Simulation summary

* bcc Fe, Ni at a substitutional site, 1 out of 32: DFT (PBEsol) lattice constant a 2.789 Å, average of the 8 shortest interatomic distances from the doping site 2.427 Å, ΔV_atom/V_atom 0.352 %
* Fe3Pt4Ni5 (Pmmm), Zn substituting for Pt (site 1 of 2), 12.5% Zn: r2SCAN meta-GGA lattice constant a 3.662 Å, unit cell dimension b 3.692 Å, unit-cell edge length c 11.18 Å, average of the 12 shortest interatomic distances from the doping site 2.614 Å, ΔV_atom/V_atom -0.845 %
* MnHgSe₂ (Cm): DFT (PBE) lattice constant a 7.353 Å, unit cell dimension b 4.307 Å, unit-cell edge length c 7.380 Å
* Sn₂PbSiGe₄ (Pm): r2SCAN meta-GGA lattice constant a 7.021 Å, unit cell dimension b 4.253 Å, unit-cell edge length c 7.367 Å, cell angle beta (conventional cell) 90.03 degrees
* CdZnTe2 (R3m): r2SCAN meta-GGA lattice constant a 4.470 Å, unit-cell edge length c 22.07 Å
* BaCaMg₂Zn₂ (Amm2): DFT (PBE) lattice constant a 9.709 Å, unit cell dimension b 6.240 Å, unit-cell edge length c 10.54 Å, ρ 3.711 g/cm³, mean nearest-neighbour distance 3.080 Å, mean nearest-neighbour (NN) distance of magnesium for a coordination number of 12 3.314 Å
* Ba3N (P63/mcm), La substituting for Ba, 1 in 18: DFT (PBEsol) lattice constant a 7.497 Å, unit-cell edge length c 6.878 Å, average of the 2 shortest interatomic distances from the doping site 2.267 Å, ΔV_atom/V_atom -1.690 %
* ordered Hf₀.₅Ti₀.₅O₂ (Pmc2₁): DFT (PBE) lattice constant a 3.903 Å, unit cell dimension b 9.342 Å, unit-cell edge length c 6.210 Å